Simulation summary

When a freestanding HfO₂ membrane with (001) faces and 4 cation layers, derived from the polar oIII polymorph (Pca2_1) (polar axis c, 1×2 cell, with 1 × (O²⁻ added on the positive face and O²⁻ taken off on the negative face) per 52 Å² cell, faces named by its polarization as cut) is calculated with one-shot HSE06 on r2SCAN+rVV10 orbitals and geometries (remark: not checked against measurements), the energy of the parent bulk crystal relative to the bulk monoclinic (P21/c) phase is 71.9 meV per cation.
We ran r2SCAN+rVV10 on a freestanding ZrO₂ membrane with (001) faces and 6 cation layers, derived from the polar oIII polymorph (Pca2_1) (polar axis c, bare, faces named by its polarization as cut) (remark: not checked against measurements) and found that its energy of the parent bulk crystal relative to the bulk monoclinic (P21/c) phase is 34.8 meV per cation.
We ran LDA on r2SCAN+rVV10 geometries on a freestanding Hf₀.₅Zr₀.₅O₂ membrane with (001) faces and 6 cation layers, derived from the polar oIII polymorph (Pca2_1) (polar axis c, Hf and Zr in alternate planes, with 1 H2O taken up on each face per 26 Å² cell, faces named by its polarization as cut) (remark: not checked against measurements) and found that its energy of the parent bulk crystal relative to the bulk monoclinic (P21/c) phase is 43.9 meV per cation.